DFT results

aqueous half-reaction [VO2F2]⁻ + H2O + e⁻ ⇌ [VOF2(OH)2]²⁻; PBE0-D3(BJ)/SMD//B3LYP-D4 with 12 explicit outer waters (remark: the method's mean absolute error on like measurements is 0.19 V); standard redox potential (vs. SHE): 0.41 V